Calculated properties

* gas-phase reaction Ga(NiPr2)3 → GaH(NiPr2)2 + iPrN=CMe2: ωB97M(2)//PBE0-D3(BJ) (remark: not checked against measurements) molar enthalpy of reaction, Δ_rH_m, at 298 K 83.2 kJ/mol
* gas-phase reaction Nb((CH3)3CN)(N(CH3)2)3 → Nb((CH3)3CN)(N(CH3)2)2 + N(CH3)2: CCSD(T)//PBE0-D3(BJ) (remark: not checked against measurements) 298 K enthalpy of reaction 351.1 kJ/mol
* gas-phase reaction La(NHtBu)3 → La(NH2)(NHtBu)2 + Me2C=CH2: ωB97M-V//PBE0-D3(BJ) (remark: not checked against measurements) molar enthalpy of reaction, Δ_rH_m, at 298 K 65.7 kJ/mol, G(products) − G(reactants) at 298 K and 1 bar 5 kJ/mol, G(products) − G(reactants) at 500 K and 1 bar -39 kJ/mol, G(products) − G(reactants) at 700 K and 1 bar -84 kJ/mol
* gas-phase reaction Ru(CH2CHCH2)2(cod) → Ru(CH2CHCH2)(cod) + CH2CHCH2, cod: 1,5-cyclooctadiene: CCSD(T)//PBE0-D3(BJ) (remark: not checked against measurements; the program warned about an electronic state) 298 K enthalpy of reaction 276.0 kJ/mol
* gas-phase reaction ZrCl3(NiPr2) → ZrCl3(NHiPr) + propene: PBE0-D3(BJ) (remark: not checked against measurements) molar enthalpy of reaction, Δ_rH_m, at 298 K 89.7 kJ/mol, entropy change of the reaction at 298 K and 1 bar 197 J/(mol K)
* the gas-phase reaction InH2(SMe) → InH + MeSH: ωB97M-V//PBE0-D3(BJ) (remark: not checked against measurements) molar enthalpy of reaction, Δ_rH_m, at 298 K 90.3 kJ/mol, G(products) − G(reactants) at 298 K and 1 bar 52 kJ/mol, G(products) − G(reactants) at 500 K and 1 bar 26 kJ/mol, G(products) − G(reactants) at 700 K and 1 bar 0.0 kJ/mol
* gas-phase reaction IrO2 → Ir + O2: r2SCAN+rVV10//PBE0-D3(BJ) (remark: not checked against measurements; spin-orbit coupling is treated only roughly) 298 K enthalpy of reaction 478.6 kJ/mol
* gas-phase conversion of NbI5 to Nb(SiH3)I4 via silylation by Si2H6 with release of SiH3I: ωB97M-V//ωB97X-D3(BJ) (remark: not checked against measurements) H(products) − H(reactants) at 298 K -12.1 kJ/mol, reaction Gibbs free energy (T = 100 °C, p = 1 bar) -16.4 kJ/mol, reaction Gibbs free energy (T = 200 °C, p = 1 bar) -17.7 kJ/mol, reaction Gibbs free energy (T = 300 °C, p = 1 bar) -18.9 kJ/mol, reaction Gibbs free energy (T = 400 °C, p = 1 bar) -20.2 kJ/mol
* the gas-phase reaction Al(CH3CH(CH2)CH3)2Cp → Al(CH3CH(CH2)CH3)(CH3CHCH2)Cp + CH3: rev-vdW-DF2//PBE0-D3(BJ) (remark: not checked against measurements) 298 K enthalpy of reaction 310.3 kJ/mol
* the gas-phase reaction Ni(dmamp)2 + NH3 → Ni(NH2)(dmamp) + Hdmamp, dmamp: 1-dimethylamino-2-methyl-2-propoxo: ωB97M(2)//PBE0-D3(BJ) (remark: not checked against measurements; far from the other functionals; a ground state's spin is unsure) molar enthalpy of reaction, Δ_rH_m, at 298 K 170.1 kJ/mol
* gas-phase reaction CHF3 → CF3 + H: r2SCAN+rVV10//PBE0-D3(BJ) (remark: not checked against measurements) 298 K enthalpy of reaction 419.5 kJ/mol
* gas-phase silylation Pt(MeCp)(CH3)3 + SiH2Cl2 → Pt(SiHCl2)(MeCp)(CH3)2 + CH4: PW6B95-D3(BJ)//ωB97X-D3(BJ) (remark: not checked against measurements) H(products) − H(reactants) at 298 K -158.2 kJ/mol